Simulation summary

compound & symmetry & case & method & remark & phonon thermal conductivity in the a direction inside one 100 nm grain [W/m-K] & intragrain lattice thermal conductivity along b for a grain size of 100 nm [W/m-K] & intragrain lattice thermal conductivity along c for a grain size of 100 nm [W/m-K] \\
\hline
ZrTeO5 & C2/c & at 600 K & DFT (r2SCAN) & - & 7.9 & 4.1 & 4.4 \\
AgFeO$_{4}$ & P-1 & temperature: 300 K & r2SCAN+U & - & 3.1 & 4.1 & 3.5 \\
Cs$_{2}$PtC$_{2}$ & P-3m1 & temperature: 600 K & DFT (r2SCAN) & - & 0.49 & 0.49 & 6.3 \\
CaMg2S3 & P-3m1 & at 300 K & DFT (r2SCAN) & - & 6.7 & 6.7 & 6.2 \\
GeIrSe & P2$_{1}$ & temperature: 600 K & DFT (r2SCAN) & - & 5.0 & 5.5 & 5.3 \\
ScInO$_{3}$ & P6$_{3}$/mmc & temperature: 300 K & DFT (r2SCAN) & - & 10 & 10 & 5.8 \\
La3ZnAlS7 & P63 & at 300 K & DFT (r2SCAN) & - & 1.1 & 1.1 & 1.7 \\
BaMnIrO$_{6}$ & P312 & temperature: 600 K & r2SCAN+U & - & 2.7 & 2.7 & 1.4 \\
LiFeGe$_{2}$O$_{6}$ & C2/c & temperature: 300 K & r2SCAN+U & - & 3.2 & 3.1 & 5.8 \\
BaMn$_{2}$V$_{2}$O$_{8}$ & I4$_{1}$/acd & temperature: 600 K & r2SCAN+U & - & 1.1 & 1.1 & 1.5 \\
monoclinic Ta$_{6}$S & - & temperature: 600 K & DFT (r2SCAN) & metallic, and in good metals electrons carry most of the heat; the lattice part leaves out scattering by electrons, so may be too high & 2.4 & 3.0 & 2.1 \\
NiPtF$_{6}$ & P-31c & temperature: 300 K & r2SCAN+U & - & 4.8 & 4.8 & 7.1 \\
PtSe & P4$_{2}$/mmc & temperature: 300 K & DFT (r2SCAN) & - & 15 & 15 & 14 \\
ZnInON & Pmc21 & at 600 K & DFT (r2SCAN) & - & 5.0 & 3.8 & 4.8 \\
CaPdF$_{6}$ & P-31c & temperature: 300 K & DFT (r2SCAN) & - & 1.3 & 1.3 & 2.4 \\
CoMnSe$_{2}$ & P-4m2 & temperature: 300 K & r2SCAN+rVV10 & - & 3.8 & 3.8 & 0.71 \\
SrPbGeO$_{4}$ & P2$_{1}$2$_{1}$2$_{1}$ & temperature: 600 K & DFT (r2SCAN) & - & 0.85 & 0.84 & 0.92 \\
MnGeSe3 & R-3 & at 600 K & r2SCAN+rVV10 & metallic, and in good metals electrons carry most of the heat; the lattice part leaves out scattering by electrons, so may be too high & 2.1 & 2.1 & 0.42 \\
Sr$_{5}$CaTe$_{6}$ & C2/m & temperature: 300 K & r2SCAN+rVV10 & - & 4.7 & 4.0 & 4.7 \\
BaAsSe$_{3}$ & P2$_{1}$/c & temperature: 600 K & r2SCAN+rVV10 & - & 0.43 & 0.41 & 0.54 \\
Ca$_{6}$N$_{2}$Te$_{3}$ & R-3c & temperature: 600 K & r2SCAN+rVV10 & - & 0.96 & 0.96 & 1.6 \\
Ba$_{2}$AlSbSe$_{5}$ & Cmc2$_{1}$ & temperature: 300 K & r2SCAN+rVV10 & - & 1.4 & 0.37 & 0.46 \\
NaTmGeO$_{4}$ & Pnma & temperature: 300 K & DFT (r2SCAN) & - & 2.7 & 4.3 & 3.0 \\
ordered CuGa$_{0.5}$Al$_{0.5}$O$_{2}$ & P-3m1 & temperature: 600 K & DFT (r2SCAN) & - & 9.7 & 9.7 & 10 \\